Task: estimate the HISS result for the (010) surface of Sc5Bi (space group Cmmm) (7.0 Å film).
Answer: density of states within about 0.2 eV of the Fermi level 1.436 states/eV per atom

Q: What does HSEsol give for Co₃Ga₄Mn(110) (space group No. 123) (7.9 Å film)?
A: The density of states within about 0.2 eV of the Fermi level is 0.213 states/eV per atom, the spin polarisation near the Fermi level is 3.94 % and the largest spin moment on one atom is 4.011 μB.

Q: What does AM05 give for the Au_Pd (q = 0) defect in Au₅MgPd₂ (space group No. 55) (32-atom cell)?
A: The density of states within about 0.4 eV of the Fermi level is 0.277 states/eV per atom.

Q: What does WC give for the (001) surface of PoSe3 (space group Im-3m) (17.6 Å film)?
A: The density of states within about 0.2 eV of the Fermi level is 0.618 states/eV per atom.

Q: What does GGA-PBEsol give for a sheet of TaCoTe5 (space group Cmcm) (2 layers)?
A: The work function is 4.97 eV.

Q: What does PET-MAD-S 1.6 (machine-learned potential) give for a neutral Ge-on-Te antisite (site 2 of 3) in SnGeSeTe (space group P3m1) (48-atom cell, from the pure elements)?
A: The defect formation energy is 1.37 eV.

Task: estimate the r²SCAN result for the (001) surface of WCr2 (space group I4/mmm) (4.4 Å film).
Answer: density of states within about 0.2 eV of the Fermi level 0.970 states/eV per atom, spin polarisation near the Fermi level -41.76 % and largest spin moment on one atom 3.317 μB

Q: What does rev-vdW-DF2 give for AlGa₂InS₂SeTe (space group No. 8)?
A: The theoretical band gap is 0.81 eV.

Q: What does GGA-PBEsol give for the Si_P defect (next to 1 Al and 3 Ga) in AlAs₅Ga₆P₂ (space group No. 8) (1 in 6)?
A: The substitution energy is 1.69 eV.

Q: What does HSE give for the As_S defect in Al₂SSe₂ (space group No. 109) (1 in 6)?
A: The lattice constant a is 7.006 Å, the lattice constant c is 11.23 Å, the mean distance from the doped site to its 2 nearest neighbours is 2.429 Å and the change in volume per atom is 0.279 %.

Q: What does GGA-PBEsol give for the Ni_Co defect (6-fold site) in BCo₄La (space group No. 191) (4.17% Ni)?
A: The density of states within about 0.4 eV of the Fermi level is 1.154 states/eV per atom, the spin polarisation near the Fermi level is -50.79 %, the net spin moment of the cell is 18.1 μB and the largest spin moment on one atom is 1.644 μB.

Task: estimate the HSE result for Ca₄SeSr₂Te₅ (space group No. 12).
Answer: mean distance from Sr to its 6 nearest neighbours 3.262 Å and mean distance from Ca to its 6 nearest neighbours 3.186 Å

Q: What does r²SCAN give for the (100) surface of Ga5P3As2 (space group C2) (4.4 Å film)?
A: The surface energy is 1.39 J/m².

Q: What does PBEsol+SOC give for the I_Pb (q = 0) defect (site 2 of 3) in I₂O₄Pb₃Te (space group No. 5) (30-atom cell) (remark: doubtful: the moment doesn't fit the electron count, so bands are partly filled on this k-mesh)?
A: The net spin moment of the cell is 0.656 μB, the largest spin moment on one atom is 0.129 μB and the largest orbital moment on one atom, in size is 0.019 μB.

Q: What does r²SCAN+D3(BJ)-ATM give for N₂OZr₂ (space group No. 12)?
A: The theoretical band gap is 2.04 eV.

Q: What does HISS give for the Na_Sr defect in Ge₃Mg₄SnSr₂ (space group No. 21) (1 in 6)?
A: The density of states within about 0.4 eV of the Fermi level is 0.197 states/eV per atom.

Task: estimate the r²SCAN+rVV10 result for HgS₄Zn₃(11-20) (space group No. 156) (7.7 Å film).
Answer: electron affinity 4.06 eV

Q: What does HISS give for the Sb_As defect (next to 4 Y and 2 Zr) in As₄Y₃Zr (space group No. 65) (1 in 16)?
A: The density of states within about 0.4 eV of the Fermi level is 0.202 states/eV per atom.

Task: estimate the r²SCAN result for Co₆Sn₆Ti(10-11) (space group No. 191) (4.0 Å film).
Answer: density of states within about 0.2 eV of the Fermi level 0.624 states/eV per atom, spin polarisation near the Fermi level -32.85 % and largest spin moment on one atom 1.899 μB

Q: What does GGA-PBEsol give for the Pt_Pd defect (site 4 of 4) in Co₇Ni₃Pd₄ (space group No. 156) (8.33% Pt)?
A: The lattice constant a is 2.575 Å, the lattice constant c is 28.79 Å, the mean distance from the doped site to its 12 nearest neighbours is 2.648 Å and the change in volume per atom is 0.117 %.

Task: estimate the HSE result for the Fe_Ge defect in LiNbO3-type GeO₃Zn (space group No. 161) (1 in 8) (remark: doubtful: the run may have ended in a false, metastable or unconverged electronic or spin state).
Answer: theoretical widest gap near the Fermi level 2.235 eV, theoretical gap between filled and empty levels 2.235 eV, net spin moment of the cell 2 μB and largest spin moment on one atom 2.182 μB

Q: What does HSEsol give for BLiMgN₂(100) (space group No. 119) (11.3 Å film)?
A: The theoretical band gap is 3.62 eV.

Task: estimate the WC result for paramontroseite O₂V(100) (4.6 Å film) (remark: doubtful: it includes the strain energy of another functional's geometry).
Answer: surface energy 0.64 J/m²

Task: estimate the mBEEF result for the Pb_Tl defect in AgF₆Na₂Tl (space group No. 146) (1 in 4).
Answer: net spin moment of the cell 1 μB and largest spin moment on one atom 0.223 μB

Q: What does vdW-DF-cx give for Si₂Ta (space group No. 151)?
A: The density of states within about 0.4 eV of the Fermi level is 0.300 states/eV per atom.

Q: What does r²SCAN give for Mn substituting for Y in A-type Y2O3 (space group P-3m1) (1 in 12)?
A: The net spin moment of the cell is 3.999 μB and the largest spin moment on one atom is 3.643 μB.

Task: estimate the r²SCAN result for N substituting for O (next to 1 Nb) in ZrNbO4F (space group P2221) (1 in 16).
Answer: substitution energy 5.29 eV

Task: estimate the SevenNet-0 (machine-learned potential) result for Zr4O4Te3S (space group Cm) (remark: doubtful: it includes the strain energy of another functional's geometry).
Answer: energy of formation -2.01 eV per atom

Task: estimate the OFR2 result for Al substituting for Sn (5-fold site) in Sr2Rh4ZnSn3 (space group P-4m2) (16.7% Al).
Answer: density of states within about 0.4 eV of the Fermi level 0.459 states/eV per atom

Task: estimate the GGA-PBEsol result for AsAuTe₄(010) (space group No. 12) (4.2 Å film).
Answer: surface energy 0.35 J/m²

Q: What does GGA-PBEsol give for the (11-20) surface of FePd3 (space group R-3m) (4.1 Å film)?
A: The density of states within about 0.2 eV of the Fermi level is 0.991 states/eV per atom, the spin polarisation near the Fermi level is -39.10 % and the largest spin moment on one atom is 3.104 μB.

Task: estimate the HISS result for the (0001) surface of Ba3RuN3 (space group P63/m) (10.9 Å film).
Answer: electron affinity 2.22 eV